Calculated properties

With GW (G0W0@PBE), we obtain for ordered Mg₀.₇₅Zn₀.₂₅O (P4/mmm) (uniaxially strained by -4.5% along [001]) a theoretical Eg^dir of 6.404 eV.
With PBE, we obtain for Fe₃Ni₃P₄Cl₄ (Imm2) (remark: not the ground state) a mean atomic volume of 16.0 Å3/atom.
With PBE, we obtain for CsTiSSe (Pmm2) a D(E) averaged from about 0.2 eV below to about 0.2 eV above EF of 0.607 states/eV per atom, an average Fermi velocity of 1.344 10⁵ m/s, a degree of spin polarisation around EF of 90.25 % and a highest spin moment of any atom of 1.160 μB.
With PBEsol, we obtain for Fe2CoNi5 (Pmmm) (-1.6% biaxial strain in the (100) plane) a mean atomic volume of 10.4 Å3/atom.